First-principles data

With GGA-PBE, we obtain for the (110) face of ordered Zr0.5Ti0.5N [P4/mmm] (t_film = 6.7 Å) a surface energy of 1.20 J/m2.
Calculations on ordered GeS0.5Se0.5 [Cm] with GGA-PBEsol yield a lattice constant a of 6.794 Å, a lattice constant b of 3.840 Å and a lattice constant c of 6.638 Å.
Calculations on Hg1 Se1 Sn1 Te1 [R3m] with PBE+D3(BJ) yield a lattice constant a of 4.353 Å, a lattice constant c of 23.89 Å, a density of 6.683 g/cm³, a mean distance to the nearest neighbour of 2.787 Å and a mean spacing of the layers of 7.962 Å.
With GGA-PBEsol, we obtain for a neutral H interstitial defect in Ni1 S1 [P42/mmc] (S-rich limit, 32-atom supercell) (remark: doubtful: it includes the strain energy of another functional's geometry) a defect formation energy of -0.61 eV.